{"formula": "amorphous In-Ga-Zn-O (In:Ga:Zn = 2:1:1)", "case": "O atom (bonded to 2 In and 1 Ga; to 3 In and 1 Ga without the defect; 3.45 Å from the defect) at interstitial H (charge +1; as a hydroxyl; nearest metals Ga at 2.3 Å, Zn at 2.5 Å, In at 2.7 Å, Ga at 2.7 Å and Zn at 2.8 Å)", "xc": "r2SCAN", "remark": "such values missed their lab check; a learned potential made the glass", "¹⁷O quadrupolar coupling constant C_Q [MHz]": -2.33, "EFG asymmetry parameter η": 0.89}
{"formula": "amorphous In-Ga-Zn oxide (In:Ga:Zn = 4:2:3)", "case": "O atom (bonded to 1 In and 2 Ga; 2.46 Å from the defect) at an O vacancy (charge +2; the missing O was bonded to 1 Ga and 2 Zn; nearest metals Zn at 2.0 Å, Ga at 2.1 Å, Zn at 2.3 Å, In at 3.5 Å and Ga at 3.6 Å)", "xc": "LAK on r2SCAN geometries", "remark": "such values missed their lab check; a learned potential made the glass", "¹⁷O quadrupolar coupling constant C_Q [MHz]": 5.13}
{"formula": "amorphous In-Ga-Zn oxide (In:Ga:Zn = 4:1:1)", "case": "O atom (bonded to 3 In; 3.66 Å from the defect) at interstitial H (charge -1; as a hydroxyl; nearest metals Ga at 2.3 Å, In at 2.4 Å, In at 2.6 Å, Zn at 2.7 Å and In at 2.7 Å)", "xc": "r2SCAN", "remark": "such values missed their lab check; a learned potential made the glass; metals trap two of the electrons, and in HSE06 such forms are almost never as stable as charge +1", "¹⁷O quadrupolar coupling constant C_Q [MHz]": 5.20, "EFG asymmetry parameter η": 0.74}
{"formula": "amorphous In-Zn oxide (In:Zn = 1:5)", "case": "O atom (bonded to 1 In and 3 Zn; 2.97 Å from the defect) at interstitial H (charge +1; as a hydroxyl; nearest metals Zn at 2.3 Å, Zn at 2.4 Å, Zn at 2.4 Å, Zn at 2.5 Å and Zn at 2.9 Å)", "xc": "r2SCAN", "remark": "such values missed their lab check; a learned potential made the glass; includes a lasting rearrangement of the glass", "¹⁷O quadrupolar coupling constant C_Q [MHz]": 2.53, "EFG asymmetry parameter η": 0.43}
{"formula": "amorphous InGaZnO4 of low density (4.75 g/cm³)", "case": "O atom (bonded to 1 In and 3 Zn at 1.97 to 2.12 Å), defect-free, quenched sample 2", "xc": "r2SCAN", "remark": "such values missed their lab check; a learned potential made the glass", "¹⁷O quadrupolar coupling constant C_Q [MHz]": -2.26, "EFG asymmetry parameter η": 0.68}
{"formula": "amorphous In-Ga-Zn-O (In:Ga:Zn = 1:2:1)", "case": "O atom (bonded to 1 In, 2 Ga and 1 Zn; 3.38 Å from the defect) at an O vacancy holding one H (charge -1; as H on metal; the missing O was bonded to 1 In and 2 Ga; nearest metals Ga at 1.9 Å, In at 2.5 Å, Ga at 2.7 Å, In at 3.0 Å and In at 3.6 Å)", "xc": "LAK on r2SCAN geometries", "remark": "such values missed their lab check; a learned potential made the glass; metals trap two of the electrons, and in HSE06 such forms are almost never as stable as charge +1; includes a lasting rearrangement of the glass", "¹⁷O quadrupolar coupling constant C_Q [MHz]": 1.13}
{"formula": "amorphous In-Zn-O with In:Zn = 1:1", "case": "O atom (bonded to 1 In and 3 Zn; 3.56 Å from the defect) at an O vacancy (charge +2; the missing O was bonded to 1 In and 3 Zn; nearest metals Zn at 2.3 Å, Zn at 2.3 Å, Zn at 2.5 Å, In at 2.5 Å and Zn at 3.0 Å)", "xc": "r2SCAN", "remark": "such values missed their lab check; a learned potential made the glass", "¹⁷O quadrupolar coupling constant C_Q [MHz]": 2.20, "EFG asymmetry parameter η": 0.22}
{"formula": "amorphous In2O3", "case": "O atom (bonded to 3 In; 2.87 Å from the defect) at interstitial H (charge +1; as a hydroxyl; nearest metals In at 2.6 Å, In at 2.7 Å, In at 2.8 Å, In at 2.9 Å and In at 3.1 Å)", "xc": "LAK on r2SCAN geometries", "remark": "such values missed their lab check; a learned potential made the glass", "¹⁷O quadrupolar coupling constant C_Q [MHz]": 4.46}
{"formula": "amorphous In-Ga-O with In:Ga = 1:1", "case": "O atom (bonded to 2 In and 2 Ga; 3.54 Å from the defect) at an O vacancy (charge 0; the missing O was bonded to 3 In and 1 Ga; nearest metals Ga at 1.8 Å, In at 1.8 Å, In at 2.2 Å, In at 2.5 Å and Ga at 3.3 Å)", "xc": "HSE06 on r2SCAN geometries", "remark": "such values missed their lab check; a learned potential made the glass", "¹⁷O quadrupolar coupling constant C_Q [MHz]": 3.71}
{"formula": "amorphous In-Ga-O with In:Ga = 2:1", "case": "O atom (bonded to 3 In and 1 Ga; 2.73 Å from the defect) at an O vacancy holding two H (charge +2; as one H on metal and a hydroxyl; the missing O was bonded to 4 In; nearest metals In at 2.1 Å, In at 2.2 Å, In at 2.3 Å, In at 2.6 Å and In at 3.6 Å)", "xc": "HSE06 on r2SCAN geometries", "remark": "such values missed their lab check; a learned potential made the glass", "¹⁷O quadrupolar coupling constant C_Q [MHz]": 3.08}
{"formula": "amorphous In-Ga-Zn-O (In:Ga:Zn = 2:1:3)", "case": "O atom (bonded to 2 In and 2 Zn; 2.95 Å from the defect) at an O vacancy holding two H (charge +2; as one H on metal and a hydroxyl; the missing O was bonded to 1 In and 3 Zn; nearest metals Zn at 1.7 Å, Zn at 2.2 Å, Zn at 2.2 Å, In at 2.5 Å and Zn at 3.0 Å)", "xc": "LAK on r2SCAN geometries", "remark": "such values missed their lab check; a learned potential made the glass", "¹⁷O quadrupolar coupling constant C_Q [MHz]": 4.81}
{"formula": "amorphous In-Ga-Zn oxide (In:Ga:Zn = 3:1:1)", "case": "O atom (bonded to 4 In; 2.67 Å from the defect) at an O vacancy (charge +2; the missing O was bonded to 1 In and 3 Zn; nearest metals Zn at 2.2 Å, Zn at 2.6 Å, In at 2.7 Å, Zn at 2.7 Å and Zn at 3.3 Å)", "xc": "LAK on r2SCAN geometries", "remark": "such values missed their lab check; a learned potential made the glass", "¹⁷O quadrupolar coupling constant C_Q [MHz]": 3.62}